First-principles data

With DD-RSH-CAM, we obtain for a S vacancy (V_S) in Ga2MgSe2S2 [R-3m, #166] (remark: further charges may be stable) a trap level Et − Ev (2+/0) of 1.33 eV and a trap depth Ec − Et (2+/0) of 1.65 eV. Calculations on the H interstitial (H_i) in Y3ONS2 [C2/m, #12] with HSE06 yield a trap level Et − Ev (+/-) of 2.42 eV and a trap depth Ec − Et (+/-) of 0.82 eV. Calculations on the Si-Be pair (Si_Ga–Be_Ga) in beta-gallium sesquioxide [C2/m, #12] with HSE06 yield a trap level Et − Ev (+/0) of 0.82 eV and a trap depth Ec − Et (+/0) of 3.36 eV. Calculations on substitutional F on the S site (F_S) in As2Se2S [C2/m, #12] with HSE06 yield a trap level Et − Ev (+/-) of 0.77 eV and a trap depth Ec − Et (+/-) of 0.34 eV. With HSE06, we obtain for La on Ba's site in scheelite-type BaMoO4 [I41/a] (remark: further charges may be stable) a trap level Et − Ev (+/0) of 4.94 eV and a trap depth Ec − Et (+/0) of 0.64 eV. Calculations on substitutional C on the As site (C_As) in Ca3AsCl3 [Pm-3m, #221] with DD-RSH-CAM yield a trap level Et − Ev (+/0) of 0.99 eV, a trap depth Ec − Et (+/0) of 2.67 eV, a trap level Et − Ev (0/-) of 1.82 eV and a trap depth Ec − Et (0/-) of 1.84 eV. Calculations on substitutional Mg on the La site (Mg_La) in pyrochlore LHO with DD-RSH-CAM yield a trap level Et − Ev (+/0) of 1.41 eV, a trap depth Ec − Et (+/0) of 5.80 eV, a trap level Et − Ev (0/-) of 1.74 eV and a trap depth Ec − Et (0/-) of 5.47 eV. With HSE06, we obtain for substitutional Te on the Sb site (Te_Sb) in Sr3SbBO3 [P63/mmc, #194] a trap level Et − Ev (+/0) of 2.74 eV and a trap depth Ec − Et (+/0) of 0.19 eV. Calculations on the vacancy-F pair (V_Sc–F_O) in cubic scandium sesquioxide [Ia-3, #206] with r²SCAN (remark: the host may rearrange around F_O–v_Sc(+2); the host may rearrange around F_O–v_Sc(+1)) yield a trap level Et − Ev (2+/+) of -0.02 eV. Calculations on substitutional Li on the Ca site (Li_Ca) in V4Bi6CaO20 [P-1, #2] with r²SCAN with HSE06 band edges (remark: further charges may be stable) yield a trap level Et − Ev (+/-) of 0.48 eV and a trap depth Ec − Et (+/-) of 3.50 eV. With r²SCAN with HSE06 band edges, we obtain for a S vacancy (V_S) in orthorhombic lanthanum disulphide (crystallographic site 4c, frac. coords. [0.39, 0.25, 0.14]) a trap level Et − Ev (2+/0) of 0.33 eV and a trap depth Ec − Et (2+/0) of 0.97 eV. With r²SCAN with HSE06 band edges, we obtain for a S vacancy (V_S) in La2SrS2F4 [I4/mmm, #139] (remark: further charges may be stable) a trap level Et − Ev (2+/+) of 2.11 eV and a trap depth Ec − Et (2+/+) of 0.64 eV.